{"compound": "gas-phase dissociative electron attachment e⁻ + GaH2Ph → GaH2 + Ph⁻", "method": "r²SCAN-D4//ωB97X-D3(BJ)", "remark": "not checked against measurements", "thermochemical threshold energy at 0 K [eV]": 2.60}